DFT results

[PET-OMat-S (machine-learned potential)] FePtF6 in R-3: lowest optical phonon at the zone centre (negative if imaginary) = 112.3 cm⁻¹